Q: What does HSE06 on r2SCAN geometries give for a Ga atom (bonded to 5 O; 3.67 Å from the defect) at interstitial H (charge -1; as H on metal; nearest metals In at 1.9 Å, In at 2.0 Å, Zn at 2.2 Å, Ga at 3.2 Å and Zn at 3.3 Å) in low-density amorphous structure of InGaZnO4 at 5.53 grams per cubic centimetre (remark: such values missed their lab check; a learned potential made the glass; usually not the lowest form at this charge)?
A: The ⁷¹Ga C_Q is -23.9 MHz.